| compound | case | method | remark | EA [eV] |
|---|---|---|---|---|
| SnSe | freestanding sheet | MS2 | - | 3.62 |
| SnZrS4 | freestanding sheet | r2SCAN | - | 6.25 |
| BiSbTe3 | freestanding sheet, both in-plane lattice constants changed by -1.5% | PBEsol | - | 4.15 |
| WTe2 | freestanding sheet | PBE | - | 3.70 |
| Zr3SnS8 | sheet | PBE | - | 6.53 |
| PbO | freestanding sheet, uniaxial strain εyy = +3%, y in-plane and ⊥ shortest lattice vector | LDA | - | 2.37 |
| Pt2SnS2Te3Se | freestanding sheet, -1.2% uniaxial strain along the shortest lattice vector | vdW-DF-cx | doubtful | 4.27 |
| SnS | sheet | LDA | - | 3.46 |
| GaTe | freestanding sheet | r2SCAN | - | 3.70 |
| GaS | freestanding sheet | PBE0@PBE | - | 3.20 |
| BiSb5S9 | freestanding sheet | WC | - | 5.21 |
| W3MoS2Se6 | freestanding sheet, both in-plane lattice constants changed by -1% | PW91 | doubtful | 3.86 |
| MoSTe | freestanding sheet | PBEsol | doubtful | 3.36 |
| SnS2 | freestanding sheet | rev-vdW-DF2 | - | 5.61 |
| GeSe2 | freestanding sheet, fixed HfSe2 cell | PW91 | - | 5.83 |
| Sb2Te2Se | freestanding sheet | HSE06@PBE | - | 3.86 |
| CoBr2 | freestanding sheet | revPBE | - | 5.50 |
| YSb3Te6 | freestanding sheet, fixed BiSb3Te6 cell | HSE06 | doubtful | 4.36 |
| SnTe | freestanding sheet | r2SCAN | - | 3.26 |
| HfSn2S5Se | sheet, +1.2% biaxial strain in its plane | PBE0@PBE | - | 4.98 |
| Bi2Se3 | sheet | r2SCAN | - | 5.03 |
| WSSe | sheet, -0.75% uniaxial strain along a shortest lattice vector | PBEsol | doubtful | 3.30 |
| Mn2AsPS6 | sheet | PBEsol | doubtful | 4.66 |
| Ga6TeSe2S3 | sheet | r2SCAN+D3(BJ) | doubtful | 3.95 |